r2SCAN+rVV10 run on monolayer NbOClI in the NbOI₂ structure, Cl on the upper side and I on the lower side, uniform polarization reversal at fixed lattice, s is the path length over all atoms (remark: not checked against measurements) finished: metal-site polar displacement along the M–O chains at a cumulative path length s of 0.04 Å = 0.10 angstrom, metal-site polar displacement along the M–O chains at a cumulative path length s of 0.07 Å = 0.08 angstrom, metal-site polar displacement along the M–O chains at a cumulative path length s of 0.12 Å = 0.05 angstrom, metal-site polar displacement along the M–O chains at a cumulative path length s of 0.18 Å = 0.01 angstrom, metal-site polar displacement along the M–O chains at a cumulative path length s of 0.23 Å = 0.00 angstrom